Formula, Symmetry, Case, Method, Remark, Result
LiCaSn, P-6m2, "(11-20) surface, 4.9 Å film", r2SCAN meta-GGA, -, surface formation energy 0.74 J m-2
Ba-Ir-Sn compound BaIr₂Sn₂, Fddd, -, PET-OMAD-S (machine-learned potential), -, formation energy -0.38 eV per atom
NbMo3S3Se5, Cm, "neutral Se vacancy (site 5 of 5), 24-atom cell", GFN1-xTB (tight binding), doubtful: it relaxed to a cell whose proportions differ from the given one's by over 8%, electronic density of states near the Fermi level (within about 0.4 eV) 0.463 states/eV per atom
Ru-Ir-Cu-Al compound RuIr₂Cu₂Al₄, C2, "iron substituting for ruthenium, 1 out of 4", BLYP, -, electronic density of states near the Fermi level (within about 0.4 eV) 0.615 states/eV per atom; spin polarisation near the Fermi level -1.44 %; total spin magnetic moment of the cell 3.462 μ_B; largest on-site spin moment 1.999 μ_B
KNaLi₂S₂ (potassium sodium lithium sulfide), P4mm, "barium substituting for potassium, 1 out of 4", r2SCAN meta-GGA, -, length of lattice vector a 4.139 Å; c 7.377 Å; average distance from the impurity site to the 9 nearest atoms 3.286 Å; per-atom volume change ΔV/V_0 6.289 %
Ca-Zr-Zn compound CaZr₄Zn₅, P4/mmm, -, MS-B86bl, -, theoretical E_gap 0.00 eV
Fe₂PVO₇, -, "(010)-oriented film, thickness ≈ 8 Å, indexed as {11-20} in the underlying hexagonal cell, Se substituted for the outermost O", DFT (PBEsol), -, magnetization M 0.73 Bohr magnetons per atom
La-Au compound LaAu₂, Imma, "(1 1 0) surface, film 3.9 angstroms in thickness", r2SCAN meta-GGA, -, mean NN distance 2.877 Å; film thickness t from the outermost nuclear positions 3.231 Å; shortest interatomic distance d_min 2.859 Å
In5Ga2As7, P1, "neutral Ga-on-In antisite (site 5 of 5), 28-atom cell, from the pure elements", r2SCAN meta-GGA, -, E_f -0.06 eV
LaPt₂Ge (lanthanum platinum germanide), Cmcm, "(1 0 0) surface, film 10.2 angstroms in thickness", r²SCAN+rVV10, -, electron work function 3.73 eV
SnHg₃Se₄ (tin mercury selenide), Pmn2₁, -, r²SCAN+D3(BJ)+SOC, -, theoretical smallest valence-to-conduction band gap at the same k-point 0.961 eV
MgHgS₂ (magnesium mercury sulfide), Pna2₁, "(1 0 0) surface, film 14.2 angstroms in thickness", optB86b-vdW, -, theoretical smallest valence-to-conduction band gap at the same k-point 1.572 eV
ScIrSn, P-62m, -, DFT (PBEsol), -, lowest zone-center optical phonon frequency (negative if imaginary) 90.63 cm⁻¹
Y2NiZnO6, R-3, "(11-20) surface, 8.1 Å film", vdW-DF2, -, electron affinity (EA) 6.16 eV
Ga8N5P3, P3m1, "Se substituting for N (site 1 of 5), 1 in 15", mBEEF, -, theoretical energy separation between the highest filled and lowest empty states 0.000 eV
Cr₃Se₄ (chromium selenide), P1̄, "vanadium substituting for chromium (site 1 of 2), 1 out of 12", r2SCAN meta-GGA, -, length of lattice vector a 3.641 Å; unit-cell parameter b 6.361 Å; c 6.930 Å; average distance from the impurity site to the 6 nearest atoms 2.625 Å; per-atom volume change ΔV/V_0 -0.548 %
ZrSn₃S₈ (zirconium tin sulfide), P3̄m1, "phosphorus substituting for sulfur (site 4 of 4), 1 out of 24", optB88-vdW+SOC, doubtful, theoretical largest spacing between adjacent energy levels near the Fermi level 0.357 eV
ZrRhAs (zirconium rhodium arsenide), Pnma, "(0 1 0) surface, film 7.8 angstroms in thickness", WC, -, electronic density of states near the Fermi level (within about 0.2 eV) 0.589 states/eV per atom
palladium silicide, P31m, "gallium substituting for silicon (site 2 of 2), 1 out of 9", vdW-DF-C09, -, electronic density of states near the Fermi level (within about 0.4 eV) 0.256 states/eV per atom
γ2-Mn₅Al₈, R3m, "antimony substituting for aluminum (next to 7 Al and 5 Mn), 1 out of 16", DFT (PBEsol), -, ΔE_sub 0.86 eV
Mn-Cu-Ga compound MnCuGa, P6̄2m, "(101̄0) surface, film 14.1 angstroms in thickness", DFT (PBEsol), -, magnetization M 1.06 Bohr magnetons per atom
Cd₂Hg₄STe₅, P3m1, "neutral tellurium vacancy defect (site 1 of 5), 36 atoms per supercell, pure elements as reference", PET-OMat-S+D3(BJ) (machine-learned potential), "doubtful: the cell, or its vacuum, may be too small for this result", E_f 1.14 eV
YRuRh2C, Cmmm, "Co substituting for Rh, 1 in 12", HSE06 hybrid DFT, -, electronic density of states near the Fermi level (within about 0.4 eV) 0.247 states/eV per atom; spin polarisation near the Fermi level -32.92 %; total spin magnetic moment of the cell 5.287 μ_B; largest on-site spin moment 2.007 μ_B
HfTa2Nb3C6, P3m1, -, r2SCAN meta-GGA, -, electronic density of states near the Fermi level (within about 0.4 eV) 0.312 states/eV per atom